Computed values

Calculations on the (010) facet of Ge₃Ir₅Li₃Os₃Sn₅Ta₈ (Pmm2) with r²SCAN yield a WF of 4.18 eV.
With r2SCAN+rVV10, we obtain for CsSc₁₂Si₂Te₁₂ (P2₁/m) an enthalpy of formation of -1.31 eV atom⁻¹.